[r2SCAN+rVV10 with HSE06 band edges] P-4m2 Ga2AsP(001) [zincblende (100)] on R-3m NaInS2(10-14): valence offset (film less substrate) = 2.11 eV, conduction offset (film less substrate) = 1.07 eV